{"compound": "reaction ScI* → Sc* + I* on Al/Sc-terminated Al3Sc(111) precovered with 13.8 Al per nm²", "system": "surface cell area 1.16 nm²", "method": "RPBE//rev-vdW-DF2", "remark": "the saddle has no imaginary mode on a rigid slab", "activation barrier from the adsorbed reactant [eV]": 1.23, "reverse activation barrier from the separately adsorbed products [eV]": 0.01}
{"compound": "BCl₃ adsorbate on a hydroxylated monoclinic ZrO₂(-111) surface with a bridging OH coverage of 4.5 per nm²", "system": "undissociated, 0.75 molecules/nm²", "method": "RPA+rSE@PBEsol//r2SCAN+rVV10", "remark": "not checked against measurements; a bond of the surface opens", "adsorption energy (negative if bound) [eV]": -2.47}
{"compound": "gas-phase ligand exchange between MoO₂F₂ and AlH(CH₃)₂ to form MoH(O)₂F and Al(CH₃)₂F", "method": "PW6B95-D3(BJ)//ωB97X-D3(BJ)", "remark": "not checked against measurements", "reaction enthalpy at 298 K [kJ/mol]": -70.7}
{"compound": "α-cristobalite SiO2(101) with 4.9 single silanols per nm²", "system": "surface O atom (bonded to H and Si, and to Hf of the adsorbate; donating an H bond to O; level with the adsorbate-free surface's top heavy atom) beside intact adsorbed HfI4, coverage 0.61 per nm²", "method": "HSE06 ΔSCF on r2SCAN+rVV10 geometries", "remark": "its lab check passed, but had no case like this", "core-level O 1s binding energy (from the vacuum level of the adsorbate-free surface, calibrated to one measured line) [eV]": 539.14, "core-level O 1s binding-energy shift (relative to the substrate's own line) [eV]": 1.19}